[RPBE//r²SCAN+rVV10] bare TiN(100), reaction EtI → C2H4I* + H* (by C-H scission, with the H going to the surface's N; EtI = iodoethane), 1.16 nm² cell (remark: r2SCAN+rVV10 missed its lab check on barriers; a lower path may exist): activation barrier (from the adsorbed state) = 1.36 eV, transition-state energy (relative to the separated reactants) = 1.55 eV
[rev-vdW-DF2//r²SCAN+rVV10] amorphous HfO2 with 6.7 OH per 100 Å² of surface, reaction MoCp2H2 → MoH(C5H5)2* + H* (MoCp2H2 = bis(cyclopentadienyl)dihydridomolybdenum), in-plane cell area 1.19 nm² (remark: r2SCAN+rVV10 missed its lab check on barriers; from a constrained structure, not a true saddle; one patch of a glass that a learned potential made): activation barrier (from the adsorbed state) = 2.52 eV, transition-state energy (relative to the separated reactants) = 1.42 eV